DFT results

Pd substituting for one Si atom in the outermost layer of the Mo/Si-terminated tetragonal MoSi₂(110) surface by BEEF-vdW on rescaled rev-vdW-DF2 geometries (remark: the same calculation in rev-vdW-DF2 missed its lab check on pure metals) → energy to replace one silicon atom with palladium using the elemental solids as reservoirs -0.34 eV, segregation energy relative to the equivalent site 4.5 Å below the surface (negative if this site is favored) -2.77 eV
one zirconium atom incorporated on the silicon sublattice in the outermost plane of the silicon-terminated (011) face of IrSi, indexed with b < a < c by RPBE on rescaled rev-vdW-DF2 geometries (remark: the same calculation in rev-vdW-DF2 missed its lab check on pure metals) → energy to replace one silicon atom with zirconium using the elemental solids as reservoirs -0.07 eV